1. Rb2ReI6 (space group Fm-3m), (111) surface plane, 6.5 Å thin film: DFT (PBEsol) (remark: not the ground state) surface energy γ 0.06 J/m^2